Computed values

[HSEsol] LiAcSiS4 (Ama2): energy of formation = -1.63 eV/atom
[r2SCAN] Sr2MnCrO6 (P-1): energy of formation = -2.63 eV/atom